crystal	case	functional	remark	log10 of the uptake rate on W(110) over that on Si3N4 (150 °C)	log10 of the uptake rate on W(110) over that on Si3N4 (250 °C)	log10 of the uptake rate on W(110) over that on Si3N4 (350 °C)
uncovered W(110) vs. NH2/NH-terminated amorphous Si3N4 (4.3 and 4.3 per nm² respectively)	initial uptake of Mo(CO)6 after the inhibitor acetic acid (100 Pa; a full layer wherever it stays), at 10 Pa precursor	transition-state theory on r2SCAN+rVV10 (no better than guessing on published processes)	this method missed its lab check on sticking probabilities; first steps on ideal surfaces, not a film's selectivity; one patch of a glass that a learned potential made; the slab has a lower form; this approach missed its lab check on selectivity; uptake on W(110) may be too low	-4.6	-4.1	-3.8